1. MgHg2SSe2 in P-3m1: HSE calculated electronic band gap 0.0 eV
2. Cu3Si in Fm-3m: PET-OMat-S (machine-learned potential) average volume per atom 12 Å³ per atom
3. ZrGeO4 in Cm: MACE-MPA-0 (machine-learned potential) formation energy -2.5 eV/atom
4. NiCuDyGe2 in I-4m2: PBEsol+SOC (remark: doubtful) electronic density of states near the Fermi level (within about 0.2 eV) 1.812 states/eV per atom